- clean germanium (001) surface with a 2×1 reconstruction, reaction Si (adatom) + Ge (top layer) → Si (top layer) + Ge (adatom) (an adatom's exchange into the top layer), periodic surface cell, 2.56 nm²: transition-state theory on RPBE//r2SCAN+rVV10 (remark: not checked against measurements) log10 of the rate constant of crossing the barrier in s⁻¹ (300 °C) 7.0, log10 of the rate constant of crossing the barrier in s⁻¹ (400 °C) 7.9, log10 of the rate constant of crossing the barrier in s⁻¹ (500 °C) 8.6
- silanol-terminated SiO2(101) in the α-cristobalite structure, αOH = 4.9 OH/nm² (single silanols only), reaction In-O-H* + HfCl4 → In-O-HfCl3* + HCl (next cycle's ligand exchange; following O-H* + InMe3 → O-InMe2* + CH4 and then O-InMe2* + H2O → O-InMe(OH)* + CH4 and then O-InMe(OH)* + H2O → O-In(OH)2* + CH4; the grafted In is bonded to one O and one OH of the surface), periodic surface cell, 1.63 nm²: transition-state theory on rev-vdW-DF2//r2SCAN+rVV10 (remark: r2SCAN+rVV10 missed its lab check on barriers; the products lie above the transition state) log10 of the rate constant of crossing the barrier in s⁻¹ (from the adsorbed state, 100 °C) -0.7, log10 of the rate constant of crossing the barrier in s⁻¹ (from the adsorbed state, 200 °C) 2.3, log10 of the rate constant of crossing the barrier in s⁻¹ (from the adsorbed state, 300 °C) 4.3, log10 of the rate constant of crossing the barrier in s⁻¹ (from the adsorbed state, 400 °C) 5.7
- otherwise H-covered Si(001)-2×1, strained by −3.0% in its plane, reaction Cl* + H* → HCl(g) (recombinative desorption) at neighbouring atoms of two dimers in one row (Si-Cl and Si-H), 2.22 nm² cell: transition-state theory on rev-vdW-DF2//r2SCAN+rVV10 (remark: r2SCAN+rVV10 missed its lab check on barriers; a state with two lone dangling bonds may have a lower, spin-polarized form; the products lie above the transition state; the saddle may be that of another motion) log10 of the rate constant of crossing the barrier in s⁻¹ (400 °C) -6.4, log10 of the rate constant of crossing the barrier in s⁻¹ (600 °C) -1.6, log10 of the rate constant of crossing the barrier in s⁻¹ (800 °C) 1.5, log10 of the rate constant of crossing the barrier in s⁻¹ (1000 °C) 3.5